Calculated properties

YSc4N5 (I4/mmm)
functional: r²SCAN
DOS within ~0.4 eV of EF: 0.016 states/eV per atom

C40 VSi2, (0001) slab, film 12.6 angstroms in thickness
functional: BLYP
remark: doubtful: it includes the strain energy of another functional's geometry
surface energy: 1.44 J m⁻²